Simulation summary

[HSE06] TlCdRhCl6 (P312), +1% biaxial strain in the (10-10) plane: unit-cell edge length c = 7.178 Å, ρ_calc = 3.936 g cm⁻³, ⟨dNN⟩ = 2.479 Å, shortest Tl–neighbor distance in the first coordination shell = 3.255 Å, maximum first-shell bond length around thallium = 3.291 Å, strain perpendicular to the (10-10) plane = -0.816 %
[HSE06] MgMnC2O6 (R-3), -1% biaxial strain in the (10-10) plane: unit-cell edge length c = 15.25 Å, ρ_calc = 3.406 g cm⁻³, ⟨dNN⟩ = 1.449 Å, shortest Mn–neighbor distance in the first coordination shell = 2.190 Å, maximum first-shell bond length around manganese = 2.210 Å, strain perpendicular to the (10-10) plane = 0.687 %